Computed values

## a-InGaZnO (In:Ga:Zn = 4:2:3), O atom (neighbours Ga at 1.80 Å (which has 4 O), Zn at 2.02 Å (5 O), In at 2.05 Å (5 O)), melt-quench model no. 5, without defects, 1 eV smearing, energy calibration from the experimental ZnO peak position
r2SCAN with half a core hole results
remark: not checked against measurements; a learned potential made the glass
peak cross-section of the O K-edge absorption (1st of 5 peaks): 0.68 Mb
peak cross-section of the O K-edge absorption (2nd of 5 peaks): 0.68 Mb
peak cross-section of the O K-edge absorption (3rd of 5 peaks): 0.93 Mb
peak cross-section of the O K-edge absorption (4th of 5 peaks): 0.90 Mb
peak cross-section of the O K-edge absorption (5th of 5 peaks): 0.46 Mb

## a-InGaZnO (In:Ga:Zn = 2:1:3), O atom (of a hydroxyl; neighbours Zn at 2.05 Å (which has 4 O), In at 2.20 Å (6 O), In at 2.50 Å (6 O); H at 0.970 Å; 0.97 Å from the defect) at interstitial H (charge +1; as a hydroxyl; nearest metals Zn at 2.4 Å, In at 2.5 Å, Zn at 2.7 Å, In at 2.7 Å and Ga at 3.0 Å), broadened by 1 eV, energy scale aligned to the experimental peak of ZnO
r2SCAN with a full core hole results
remark: not checked against measurements; a learned potential made the glass; includes a lasting rearrangement of the glass
peak cross-section of the O K-edge absorption (1st of 2 peaks): 1.33 Mb
peak cross-section of the O K-edge absorption (2nd of 2 peaks): 0.78 Mb

## amorphous Ga-Zn oxide (Ga:Zn = 5:1), O atom (neighbours Ga at 1.81 Å (which has 4 O), Zn at 1.96 Å (4 O), Zn at 2.13 Å (6 O)), defect-free, quenched sample 5, 1 eV broadening, energy scale calibrated to ZnO's measured peak
LAK with a full core hole on r2SCAN geometries results
remark: not checked against measurements; a learned potential made the glass
peak cross-section of the O K-edge absorption (1st of 4 peaks): 0.93 Mb
peak cross-section of the O K-edge absorption (2nd of 4 peaks): 0.93 Mb
peak cross-section of the O K-edge absorption (3rd of 4 peaks): 0.54 Mb
peak cross-section of the O K-edge absorption (4th of 4 peaks): 0.35 Mb

## amorphous Ga-Zn oxide (Ga:Zn = 1:2), mean spectrum of 56 random O atoms, defect-free, 1 eV broadening, energy scale calibrated to ZnO's measured peak
r2SCAN with a full core hole results
remark: not checked against measurements; a learned potential made the glass
peak cross-section of the O K-edge absorption (the only peak): 1.07 Mb